DFT results

According to PBEsol, the asymmetric 26.5° grain boundary (7 -12 4)/(-13 -6 2) (Σ19) in CsCl-type RuAl (remark: not checked against measurements) has a grain boundary energy of 1.3 J/m². At the r2SCAN level, the Σ57 (558)[1-10] symmetric tilt grain boundary in bcc Mo (remark: this method missed its lab check) shows a grain boundary energy of 1.751 J/m² and an excess volume per area of 0.15 Å. According to PBEsol, the asymmetric 48.2° grain boundary (5 -7 1)/(-1 -1 1) (Σ15) in CsCl-type IrAl (remark: not checked against measurements) has a grain boundary energy of 1.55 J/m². According to PBEsol, the Σ3 (111)[1-10] symmetric tilt grain boundary in rock-salt TiC (remark: not checked against measurements) has a grain boundary energy of 0.905 J/m². According to r2SCAN, the Σ77 (645)[11-2] symmetric tilt grain boundary in fcc Ir (remark: this method missed its lab check) has a grain boundary energy of 1.589 J/m² and an excess volume per area of 0.28 Å. At the r2SCAN level, the asymmetric 46.8° grain boundary (1 -12 8)/(14 -3 2) (Σ19) in fcc Cu (remark: not checked against measurements) shows a grain boundary energy of 0.75 J/m². At the r2SCAN level, the Σ51 (551)[1-10] symmetric tilt grain boundary in fcc Rh (remark: this method missed its lab check) shows a grain boundary energy of 1.31 J/m² and an excess volume per area of 0.24 Å. At the r2SCAN level, the asymmetric 33.6° grain boundary (-2 -13 5)/(-3 -3 2) (Σ33) in fcc Al (remark: not checked against measurements; sensitive to the k-points) shows a grain boundary energy of 0.72 J/m². According to PBEsol, the Σ5 (201) twin boundary in B20 CoSi (remark: not checked against measurements) has a grain boundary energy of 1.504 J/m². According to RPBE, the Σ21 (111) twist grain boundary in fluorite NiSi2 (remark: not checked against measurements) has a grain boundary energy of 0.658 J/m². At the r2SCAN level, the Σ19 (32-50) twin boundary in WC-type TaN (remark: not checked against measurements; a lower structure may exist) shows a grain boundary energy of 2.168 J/m² and an excess volume per area of 0.21 Å. According to RPBE, the Σ29 (730)[001] symmetric tilt grain boundary in bcc Nb (remark: the same calculation in r2SCAN missed its lab check; may depend on the cell's size) has a grain boundary energy of 1.218 J/m². At the RPBE level, the Σ3 (111)[1-10] symmetric tilt grain boundary in rock-salt TaC (remark: not checked against measurements; sensitive to the k-points) shows a grain boundary energy of 0.218 J/m². According to r2SCAN, the Σ83 (119)[1-10] symmetric tilt grain boundary in fcc Ag (remark: this method missed its lab check; may include another fault beside the boundary; a lower structure may exist) has a grain boundary energy of 0.424 J/m² and an excess volume per area of 0.24 Å. At the RPBE level, the Σ29 (520)[001] symmetric tilt grain boundary in rock-salt TiN (remark: not checked against measurements) shows a grain boundary energy of 1.626 J/m². At the PBEsol level, the asymmetric 14.6° tilt grain boundary about [0001], (5 -9 4 0)/(1 -3 2 0) in hcp Ru (remark: not checked against measurements) shows a grain boundary energy of 1.84 J/m².